Simulation summary

compound & symmetry & system & theory & remark & result \\
\hline
Ga3SbAs2 & P3m1 & (11-20) surface, 10.4 Å film & PBE & - & electron affinity 4.1 eV \\
MgCdCuO3 & Cm & - & PBEsol & - & density 5.321 g/cm³; mean distance to the nearest neighbour 1.985 Å; lattice constant a 17.02 Å; lattice constant b 3.375 Å; lattice constant c 5.405 Å; β of the conventional cell 93.28 ° \\
Zr2WMoS8 & P3m1 & neutral S vacancy (site 4 of 8), 36-atom cell, from the pure elements & LDA & doubtful: it includes the strain energy of another functional's geometry & formation energy 4.5 eV \\
L12 TaCo3 & Pm-3m & Sc substituting for Ta, 1 in 8 & PBEsol & - & density of states within about 0.4 eV of the Fermi level 1.151 states/eV per atom \\
SSb₄SeTe₄ & - & substitutional tin impurity at the antimony site (site 4 of 4) in a sheet, substituted fraction x = 1/8 & LDA & doubtful & net spin moment of the cell 0.417 μB; largest spin moment on one atom 0.046 μB \\
ordered Cd$_{0.5}$Zn$_{0.5}$O & Cm, #8 & (010) face, film thickness 5.1 Å & PBE & - & electron affinity 4.6 eV \\
hexagonal FeTe & P63/mmc & (11-20) surface, 6.0 Å film & MACE-MPA-0 (machine-learned potential) & - & surface energy 0.6 J/m² \\
rhombohedral bismuth triselenide & - & 2D sheet, N = 2 layers & LDA & - & ionization energy 5.9 eV \\